Computed values

Compound & Case & Functional & Remark & Integrated s spin density within the atom's PAW sphere [electrons] \\
\hline
non-crystalline InGaZnO$_{4}$ & H atom (neighbours Zn at 1.98 Å (which has 4 O); nearest O at 2.37 and 2.39 Å) with the most spin in its sphere at interstitial H (charge 0; as H on metal; nearest metals Zn at 2.0 Å, Ga at 2.3 Å, Ga at 2.5 Å, Zn at 2.6 Å and Zn at 2.7 Å) & HSE06 on r²SCAN geometries & a learned potential made the glass; the structure isn't a minimum in HSE06; this form is never the stable one in HSE06 & 0.309 \\